bare Ru(0001) versus amorphous Al2O3 with 7.2 OH per nm², initial uptake of isopropoxodimethylaluminium after the inhibitor bis(dimethylamino)dimethylsilane (100 Pa; a full layer wherever it stays), precursor at 10 Pa by transition-state theory on r2SCAN+rVV10 (no better than guessing on published processes) (remark: this method missed its lab check on sticking probabilities; first steps on ideal surfaces, not a film's selectivity; one patch of a glass that a learned potential made; the limits are for a further step that takes 1 s or no time; the slab has a lower form; this approach missed its lab check on selectivity; uptake on Ru(0001) is rough) -> log10 uptake-rate ratio, Ru(0001) over Al₂O₃, at 150 °C (lower bound) -5.0, upper estimate of log10 of the uptake rate on Ru(0001) relative to Al₂O₃ at 150 °C -0.3